formula  space group  case  functional  remark  result
ordered Cs0.5Na0.5PbI3  P4/mmm  -  PET-OMAD-S (machine-learned potential)  without LO-TO splitting  highest-frequency Γ mode without LO–TO splitting 121 cm⁻¹
ordered Mg0.5Zn0.5Se  P3m1  uniaxial strain ∥ [1-100]: -0.5%  DFT-PBE  -  V/N 25.2 Å³/atom
Mo3VSe8  Pmm2  under +4.5% shear between [001] and [010]  PBE+D2  -  electronic density of states near the Fermi level (within about 0.4 eV) 0.284 states/eV per atom
HgMnS2  P3m1  in the unit cell of HgZnS2  HSE03  -  net magnetic moment μ 1.25 μB per atom
Co3NiCu4  C2  (100)-plane biaxial strain: +1%, cell clamped out of plane  DFT-PBEsol  -  electronic density of states near the Fermi level (within about 0.2 eV) 1.059 states/eV per atom; spin polarisation near the Fermi level -68.65 %; max. atomic spin moment ms 1.600 Bohr magnetons; strain-induced change in total energy 2.981 meV per atom; ⟨σ∥⟩ (tension positive) 4.465 GPa
Ag3Cl2Br  Immm  -  GFN1-xTB (tight binding)  -  theoretical minimum direct band gap 2.142 eV
Hf2Ni2Sn  P4/mbm  uniaxial strain ∥ [001]: -0.5%  SevenNet-0 (machine-learned potential)  -  V/N 16.9 Å³/atom
Li2InMg  Fm-3m  under an applied pressure of 2 GPa  WC  -  electronic density of states near the Fermi level (within about 0.2 eV) 0.286 states/eV per atom